- CaNiIn<sub>2</sub> in Cmcm: GGA-PBEsol shear modulus 34 GPa, Young's modulus 87 GPa
- BaRh<sub>2</sub>Si<sub>2</sub> in P2<sub>1</sub>/c: r²SCAN shear modulus 44 GPa, Young's modulus 116 GPa
- LaMnSi in P4/nmm: GGA-PBEsol shear modulus 21 GPa, Young's modulus 57 GPa
- Zr<sub>4</sub>N<sub>3</sub> in C2/m: GGA-PBEsol shear modulus 115 GPa, Young's modulus 291 GPa
- Ta<sub>5</sub>VC<sub>6</sub> in C2/m: r²SCAN shear modulus 225 GPa, Young's modulus 544 GPa
- HfZr<sub>4</sub>N<sub>4</sub> in I4/m: r²SCAN+rVV10 shear modulus 125 GPa, Young's modulus 318 GPa
- melilite-type Ba<sub>2</sub>ZnGe<sub>2</sub>O<sub>7</sub>: r²SCAN+rVV10 shear modulus 36 GPa, Young's modulus 95 GPa
- pyrite-type RuS2 in Pa-3: r²SCAN+rVV10 shear modulus 134 GPa, Young's modulus 326 GPa
- Ni<sub>5</sub>SbSe<sub>2</sub> in I4/mmm: r²SCAN+rVV10 shear modulus 33 GPa, Young's modulus 84 GPa
- La<sub>7</sub>Ta<sub>3</sub>W<sub>4</sub>O<sub>30</sub> in R3: r²SCAN+rVV10 shear modulus 61 GPa, Young's modulus 156 GPa
- MnFeNb<sub>4</sub>O<sub>12</sub> in P2<sub>1</sub>2<sub>1</sub>2: r²SCAN+U shear modulus 60 GPa, Young's modulus 159 GPa
- Fe3Pd13 in Im-3m: r²SCAN shear modulus 65 GPa, Young's modulus 175 GPa